First-principles data

Crystal; Space group; System; Theory; Remark; Result
SnHfS2Se2; P3m1; -; optB88-vdW; -; computed band gap 0.74 eV
Co2Ir; P-3m1; at 20 GPa; GGA-PBEsol; not the ground state; change in volume -6.269 %
MnCrAl2; Fm-3m; -; DFT-LDA; -; magnetic moment 1.05 μB/atom
O4TiW; Cmmm; +1% biaxial strain in the (010) plane; GGA-PBEsol; -; density of states at the Fermi level 0.654 states/eV per atom
Au4CeSi2; Cmmm; +3% biaxial strain in the (100) plane; r²SCAN; doubtful; "density of states within about 0.2 eV of the Fermi level 0.370 states/eV per atom; spin polarisation near the Fermi level 16.06 %"
ordered In0.5Sc0.5N; P3m1; P3m1 order with 38% unlike pairs; DFT-LDA; -; energy relative to the P3m1 order with 25% unlike pairs 11.20 meV/atom
O6Si2Ti; C222; -2% uniaxial strain along [100]; GGA-PBEsol; -; volume 15.6 Å³/atom
ordered HfRuAs0.5P0.5; P-6; +2% biaxial strain in the (0001) plane, other dimensions held; SevenNet-0 (machine-learned potential); -; "energy relative to the unstrained cell 15.40 meV/atom; mean in-plane stress, positive in tension 7.214 GPa"